Computed values

- a-InGaZnO4 at a low density of 4.75 g/cm³, H that isn't a hydroxyl's at an O vacancy holding one H (charge 0; with one electron trapped on metals): LAK on r²SCAN geometries (remark: not checked against measurements; a learned potential made the glass; such forms are almost never the stable ones; some sites may ionize in a larger cell; some sites have a separate and much higher structure than the next lower charge's) Fermi contact term for ¹H, mean over the 6 sites bonded to 1 In and 1 Ga 23 MHz, Fermi contact term for ¹H, mean over the 5 sites bonded to 1 In and 1 Zn 47 MHz